{"formula": "Mn2Ga2Si", "case": "(0001) thin film, film thickness ~10 Å, plane indexed on the ordered lattice", "xc": "r²SCAN", "density of states within about 0.2 eV of the Fermi level [states/eV per atom]": 0.498, "spin polarisation near the Fermi level [%]": -48.91, "largest spin moment on one atom [μB]": 3.409}